Calculated properties

CsLiMnTe2 [#119]; r2SCAN+rVV10; energy offset ΔE to the next same-spin valence band 0.38 eV
Fr2Rh3Se4 [#69]; r2SCAN+rVV10; energy offset ΔE to the next same-spin valence band 0.01 eV
Gd2H2IBr3 [#156]; r2SCAN+rVV10; energy offset ΔE to the next same-spin valence band 0.00 eV
Ag2CuZnF6 [P21/c]; r2SCAN meta-GGA; energy offset ΔE to the next same-spin valence band 0.01 eV
Na2CaUSe4 [#10]; r2SCAN+rVV10; energy offset ΔE to the next same-spin valence band 0.36 eV
Na3Cd2FeO6 [C2/m]; r2SCAN+U; energy offset ΔE to the next same-spin valence band 0.00 eV
Eu4CmO(BO3)3 [#8]; r2SCAN meta-GGA; energy offset ΔE to the next same-spin valence band 0.01 eV
NaMn(AsO4)(CO3) [#4]; r2SCAN+U; energy offset ΔE to the next same-spin valence band 0.00 eV
ZnInMoO4 [#74]; r2SCAN+U; energy offset ΔE to the next same-spin valence band 0.00 eV
Sr2Fe3O3S2 [#55]; r2SCAN meta-GGA; energy offset ΔE to the next same-spin valence band 0.01 eV
SrZnPuO5 [#15]; r2SCAN meta-GGA; energy offset ΔE to the next same-spin valence band 0.01 eV
CsYScI6 [#5]; r2SCAN+rVV10; energy offset ΔE to the next same-spin valence band 2.45 eV
MnF2 [#137]; r2SCAN+U; energy offset ΔE to the next same-spin valence band 0.16 eV
EuY3(PO4)4 [Cm]; r2SCAN meta-GGA; energy offset ΔE to the next same-spin valence band 0.00 eV
SrFe2OS2 [Pmmn]; r2SCAN meta-GGA; energy offset ΔE to the next same-spin valence band 0.00 eV
Mg3MnSe4 [#31]; r2SCAN+rVV10; energy offset ΔE to the next same-spin valence band 0.00 eV